Calculated properties

[HSE06] substitutional silicon defect (Si_C) near the SiO₂-on-SiC interface (4H polytype, (11̄00) plane), 0.2 Å into the amorphous SiO2 from interface 1, at a site bonded to 1 O + 3 Si (remark: one site in one model; this method missed its lab check): vertical level above valence band of 4H-SiC (charge +1 to 0) = 1.04 eV, relaxation energy after the vertical transition (charge +1 to 0) = 0.54 eV, vertical level above valence band of 4H-SiC (charge 0 to +1) = 0.08 eV, relaxation energy after the vertical transition (charge 0 to +1) = 0.43 eV, mass-weighted displacement ΔQ between the charge states (+1/0) = 1.2 amu^½ Å